Computed values

Q: What does MACE-MPA-0 (machine-learned potential) give for trigonal ScAlPAs (space group P3m1)?
A: The atomic volume is 24.9 Å^3/atom.

Task: estimate the PBEsol0+SOC result for rhombohedral In3Ga2P3Sb2 (space group R3m) ([1-100] axis strained by +3%, remaining dimensions unchanged).
Answer: ΔE vs. the undeformed cell 8.526 meV per atom and uniaxial stress (tension positive) 3.087 GPa

Task: estimate the HSE06+D3(BJ) result for ZrPt2SSe5 (space group P3m1) (+0.75% uniaxial strain along [0001]).
Answer: D(E) averaged from about 0.2 eV below to about 0.2 eV above E_F 0.095 states/eV per atom, ΔE vs. the undeformed cell 0.164 meV per atom and uniaxial stress (tension positive) 0.364 GPa

Task: estimate the HSE12s result for Nb2V3Al (space group R-3m).
Answer: C33 343.4 GPa, C44 85.68 GPa, Voigt-Reuss-Hill Poisson ratio ν_VRH 0.334, v_L (polycrystal) 6.529 km/s, S-wave velocity of the polycrystalline material 3.259 km/s and Debye temperature from elastic constants 441.7 K

Q: What does r²SCAN give for orthorhombic RbSr2TaO5 (space group Immm)?
A: The formation energy per atom is -3.02 eV/atom.

Q: What does mBEEF give for zinc telluride (ZnTe) (applied [001]–[110] shear of +4.5%) (remark: doubtful: the cell may not be fully relaxed)?
A: The ΔE vs. the undeformed cell is 6.879 meV per atom and the tangential stress is 1.194 GPa.

Task: estimate the r2SCAN+rVV10 result for orthorhombic Co3RhFe2Ga2 (space group Fmmm).
Answer: D(E) averaged from about 0.4 eV below to about 0.4 eV above E_F 0.417 states/eV per atom, degree of spin polarisation around E_F -2.24 %, maximum spin magnetic moment on a single atom 3.118 μB and energy of mixing ΔE_mix (reference states: Co2FeGa and Rh2FeGa, both in space group P4/mmm) 18.20 meV per atom

Q: What does r²SCAN give for tetragonal AlSc4Zr (space group P4/mmm)?
A: The e-ph resistivity at room temperature (I ∥ ab) is 77.10 micro-ohm cm, the c-axis resistivity due to electron-phonon scattering at room temperature is 134.4 micro-ohm cm, the electron-phonon mass enhancement parameter λ is 0.565 and the electronic mean free path at room temperature is 2.037 nm.

Q: What does r2SCAN0 give for galena (lead sulfide) (-2% equibiaxial strain in (111))?
A: The calculated energy gap is 1.26 eV.
When unstrained PbS (NaCl type, Fm-3m) is measured, the band gap is 0.42 eV.

Q: What does r2SCAN+rVV10 give for trigonal LaCu2InO4 (space group P-3m1) (-1.5% equibiaxial strain in (0001))?
A: The atomic volume is 15.6 Å^3/atom.

Task: estimate the GGA-PBEsol result for hexagonal Ta2Al (space group P6_3/mmc).
Answer: atomic volume 16.7 Å^3/atom

Q: What does MACE-MPA-0 (machine-learned potential) give for tetragonal NaIn3P2Se2 (space group P-4m2)?
A: The bulk modulus B is 38 GPa.

Q: What does OFR2 give for rhombohedral TiNb5N6 (space group R32)?
A: The formation energy per atom is -1.46 eV/atom.

Task: estimate the MACE-MPA-0+D3(BJ) (machine-learned potential) result for monoclinic As2Se3 (space group P21/c) (-3% uniaxial strain along [001], other dimensions held) (remark: doubtful: it relaxed to a cell whose proportions differ from the given one's by over 8%).
Answer: ΔE vs. the undeformed cell 5.889 meV per atom and uniaxial stress (tension positive) -2.517 GPa

Q: What does HSE give for PdSnBi2 (space group Cmmm) (on the lattice of PdSnSb2) (remark: doubtful)?
A: The average Fermi velocity is 8.979 10⁵ m/s.

Task: estimate the GGA-PBEsol result for Cd2SrAs2 (space group P-3m1).
Answer: formation energy per atom -0.62 eV/atom